We ran vdW-DF2 on hexafluorobutadiene adsorbed on bare Ir(111) (coverage 0.98 per nm², intact) and found that its shortest bond from adsorbate C to surface Ir is 2.12 Å.